{"formula": "amorphous HfO2 surface with an OH density of 6.7 nm⁻²", "case": "reaction OctPO3H2* → OctPO3H2 at a full inhibitor layer of octylphosphonic acid (bound by OctPO3H2 + OH* → PC8H17O3* + H* + H2O; 5.0 per nm²), in-plane cell area 1.19 nm²", "xc": "transition-state theory on r2SCAN+rVV10", "remark": "this method missed its lab check on layers' densities and losses; from a constrained structure, not a true saddle; one patch of a glass that a learned potential made; the loss may only thin the layer; with estimated vibrations", "base-10 logarithm of the per-site net rate in s⁻¹ at 150 °C, assuming no competing reactions": -5.1, "base-10 logarithm of the per-site net rate in s⁻¹ at 250 °C, assuming no competing reactions": 0.4, "base-10 logarithm of the per-site net rate in s⁻¹ at 350 °C, assuming no competing reactions": 4.0, "base-10 logarithm of the per-site net rate in s⁻¹ at 450 °C, assuming no competing reactions": 6.7}
{"formula": "methylated amorphous SiO2 with 2.8 Si-CH3/nm² and 1.4 OH/nm² (model of SiOCH)", "case": "reaction O-H* + Mn(iPr-amd)2 → O-Mn(iPr-amd)* + HiPr-amd (Mn(iPr-amd)2 = bis(N,N'-diisopropylacetamidinato)manganese) at a full inhibitor layer of (dimethylamino)trimethylsilane (bound by SiMe3(NMe2) + H* → SiC3H9* + C2H7N; 0.7 per nm²), supercell area 1.45 nm², p_gas = 10 Pa", "xc": "transition-state theory on r2SCAN+rVV10", "remark": "not checked against measurements; one patch of a glass that a learned potential made; the slab may have a lower form; with estimated vibrations", "k_B T² d ln k_des/dT for the gaseous product at 250 °C [eV]": 1.66, "lg(A/s⁻¹), desorption of the gaseous product, T = 250 °C": 19.8, "log10 of the rate coefficient for desorption of the gaseous product in s⁻¹ at 250 °C": 3.8}
{"formula": "clean W(110)", "case": "reaction HfCp2Cl2 → C10H9Cl2Hf* + H* (by C-H scission; HfCp2Cl2 = dichlorobis(cyclopentadienyl)hafnium) at a full inhibitor layer of butanethiol (bound by BuSH → C4H9S* + ½ H2; 6.1 per nm²), less one molecule per cell,, supercell area 1.48 nm², p_gas = 10 Pa", "xc": "transition-state theory on rev-vdW-DF2//r2SCAN+rVV10", "remark": "not checked against measurements; the inhibitors move aside, over an unknown barrier; the reference layer relaxed to a lower form; with estimated vibrations", "Arrhenius activation energy for reaction from the adsorbed state (250 °C) [eV]": 2.62, "lg(k/s⁻¹) for the reaction starting from the adsorbed state, 250 °C": -13.2, "log10 of the backward rate constant (s⁻¹) at 250 °C": 5.4, "log10 of the reaction probability at 250 °C": -26.6}
{"formula": "clean TiN(100) surface", "case": "MoCl5 adsorbed on a full inhibitor layer of ethanethiol (bound by EtSH → C2H5S* + ½ H2; 5.0 per nm²), less one molecule per cell,, supercell area 1.78 nm², p_gas = 10 Pa", "xc": "transition-state theory on optB88-vdW//r2SCAN+rVV10", "remark": "not checked against measurements; with estimated vibrations", "lg θ_eq for molecular adsorption at 400 °C, with no reactions considered": 0.0}